At the HSE06 (relaxed in HSE06) level, an interstitial N2 molecule in amorphous In-Ga-Zn oxide (In:Ga:Zn = 3:1:2) (at a site beside a void where it rests at charge 0 as an N2 molecule, with N bonded to Zn at 2.27 Å, and N bonded to no metal, Fermi level at the conduction band minimum, against N2 gas) (remark: a learned potential made the glass; not checked against measurements; without dispersion; one site in one model) shows a formation energy of the defect in the 0 charge state of 1.40 eV.

According to r²SCAN, an O atom (bonded to 4 Zn; 3.12 Å from the defect) at interstitial H (charge -1; as a hydroxyl; nearest metals Zn at 2.2 Å, Zn at 2.4 Å, In at 2.6 Å, In at 2.6 Å and In at 2.7 Å) in amorphous In-Zn-O with In:Zn = 1:1 (remark: not checked against measurements; a learned potential made the glass; metals trap two of the electrons, and in HSE06 such forms are almost never as stable as charge +1; includes a lasting rearrangement of the glass; without the cell's charged background, about 0.2 eV higher per unit of positive charge; with the core hole its sign may differ) has an initial-state ΔBE(O 1s) vs. the O mean in the defect-free film of -0.11 eV and an O 1s BE shift (initial state only, same atom, defective minus pristine) of -0.43 eV.